Computed values

GaN, Mn substitutional on Ga, charge +2, spin 1, about C3v symmetry, nucleus: Ga with 4 N at 1.94 to 1.96 Å, 5.53 Å from the atom with the most spin, mean of 6 alike by DD-PBE0 on HSE06 geometries => CQ(⁶⁹Ga) 4.96 MHz, net unpaired spin inside the atomic Voronoi polyhedron 0.000 electrons
β-Ga2O3 [C2/m, no. 12], Cr substitutional on Ga, charge +1, spin 1, on the Ga site with 6 O at a mean 2.00 Å, about Cs symmetry, nucleus: Ga with 4 O at 1.83 to 1.89 Å, 3.44 Å from the atom with the most spin, mean of 2 alike by DD-PBE0 on HSE06 geometries => CQ(⁶⁹Ga) 19.3 MHz, net unpaired spin inside the atomic Voronoi polyhedron 0.001 electrons